{"compound": "a-InGaZnO4 (cooling rate 270 K/ps)", "system": "In atom (bonded to 6 O; 3.61 Å from the defect) at interstitial H (charge -1; as H on metal; nearest metals In at 1.8 Å, In at 1.9 Å, In at 2.6 Å, Zn at 3.2 Å and In at 3.6 Å)", "method": "LAK on r²SCAN geometries", "remark": "such values missed their lab check, which had only other elements; a learned potential made the glass; usually not the lowest form at this charge", "¹¹⁵In C_Q [MHz]": -92}
{"compound": "amorphous SiO2 with 4.1 OH per nm²", "system": "RuO4 adsorbed on a full inhibitor layer of butyltrihydroxysilane (bound by Si(nBu)(OH)3 + H* → SiC4H11O2* + H2O; 2.8 per nm²), less one molecule per cell,, 1.45 nm² cell", "method": "transition-state theory on HSE06-D3(BJ)//r²SCAN+rVV10", "remark": "not checked against measurements; one patch of a glass that a learned potential made; the slab has a lower form; with estimated vibrations", "Arrhenius activation energy of molecular desorption at 250 °C [eV]": 0.56, "150 °C rate constant for desorption as the intact molecule, as log10(k/s⁻¹)": 8.8, "250 °C rate constant for desorption as the intact molecule, as log10(k/s⁻¹)": 10.1, "350 °C rate constant for desorption as the intact molecule, as log10(k/s⁻¹)": 10.9}
{"compound": "bare ruthenium(0001)", "system": "reaction Hf(MeCp)2Me(OMe) → C14H19HfO* + H* (by C-H scission; Hf(MeCp)2Me(OMe) = methoxo(methyl)bis(methylcyclopentadienyl)hafnium) at a full inhibitor layer of bis(dimethylamino)dimethylsilane (bound by SiMe2(NMe2)2 → SiC6H17N2* + ½ H2; 1.9 per nm²), less one molecule per cell,, 1.57 nm² supercell", "method": "r²SCAN+rVV10", "Bader charge on the reacting Ru atom in the transition state [e]": 0.05, "Bader charge on the reacting C atom in the transition state [e]": -0.25, "Bader charge on the reacting H atom in the transition state [e]": -0.03}
{"compound": "SiH2(NMe2)2 adsorbed on fluorinated monoclinic HfO2(-111), with 18.3 F per nm²", "system": "intact molecule, surface coverage 0.76 nm^-2", "method": "RPBE-D3//r²SCAN+rVV10", "remark": "not checked against measurements; the surface is metastable, as it has a lower form; a bond of the surface opens", "adsorption energy (negative if bound) [eV]": -1.40}